First-principles data

compound  symmetry  system  functional  work function [eV]
Li1 Rh1(0001)  P6̄m2, hexagonal  top layer a half layer of Li, then Rh  r²SCAN  2.33
Ir1 O6 Sc1 Sr2(001)  C2/m, monoclinic  top layer O, then Sr  r²SCAN  4.54
Au1 Mg2(001)  Pnma, orthorhombic  top layer Mg, then Au  r²SCAN  3.69
Al4 Mo2 Yb1(110)  I4/mmm, tetragonal  top layer YbAl₂, then Al  r²SCAN  3.91
skutterudite RhAs₃(110)  -  top layer As, then 2 As  r²SCAN  4.93
C2 N1 Ti3(010)  Immm, orthorhombic  top layer C2 N1 Ti3, then C2 N1 Ti3  r²SCAN  3.69
C1 Si3(101)  P4̄m2, tetragonal  top layer SiC, then Si  r²SCAN  4.03
Ag1 Bi1 O3(101̄1)  R3̄, rhombohedral  top layer Ag, then O  r²SCAN  5.81
BaMgAu2Zn2  P-3m1  (01-12) surface, ending in Au over BaMgZn2  r²SCAN  3.14
Cr1 N2 W1(100)  Amm2, orthorhombic  top layer a half layer of N, then W  r²SCAN  6.14
O6 Re1 Sr2 Yb1(311)  Fm3̄m, cubic  top layer 2 O (out of SrO₂), then Re  r²SCAN  3.90
LaSi2P6  Cmc21  (110) surface, ending in 2 P over LaSiP  r²SCAN  4.86